When FeAsTe [P21/c] is calculated with r²SCAN, the total magnetic moment per atom is 0.00 μB per atom. When ordered In0.5GaAl0.5O3 [#2] is calculated with r²SCAN, the total magnetic moment per atom is 0.00 μB per atom. We ran r2SCAN+rVV10 on Sn2SiO4 [#5] and found that its total magnetic moment per atom is 0.00 μB per atom. We ran r²SCAN on WFeSi2 [#187] and found that its total magnetic moment per atom is 0.45 μB per atom.